DFT results

Mn$_{2}$SO$_{4}$ (No. 13) by GGA-PBE -> mean distance from the Mn site to its 4 nearest neighbours 2.345 Å